{"compound": "compacted amorphous SiO2", "system": "one NO molecule", "method": "rev-vdW-DF2 on r2SCAN+rVV10 geometries", "remark": "not checked against measurements; the glass is a bond-switching model; the search can miss sites where the gas takes an electron or reacts", "E_sol (most stable site, vs. free gas, < 0 if bound, median of 5 cells) [eV]": -0.09}